First-principles data

Sc₂InAlGaN₅ (Imm2, No. 44) | SevenNet-0 (machine-learned potential) | highest Γ-point phonon frequency of the simulation cell: 602.8 cm⁻¹
SnSiGe2S4Se4 (Pm) | optB88-vdW | DOS within ~0.4 eV of E_F: 0.168 states/eV per atom